Calculated properties

When orthorhombic RuCa2N3 [Cmce] is calculated with r2SCAN meta-GGA, the mean Bader effective charge Q_B of Ca is 1.48 e, the mean Bader effective charge Q_B of Ru is 1.25 e and the mean Bader effective charge Q_B of N is -1.41 e.